Computed values

* CdHg2Zn3S6 in P3m1, No. 156: PET-MAD-S 1.6+D3(BJ) (machine-learned potential) (remark: without LO-TO splitting) maximum zone-center phonon frequency (no LO-TO splitting) 348 cm⁻¹